DFT results

1. Y3IrAu2Zn3 [P-62m], 193Ir Mössbauer spectrum: DFT-r2SCAN isomer shift against Ir metal (Ir) 1.20 mm/s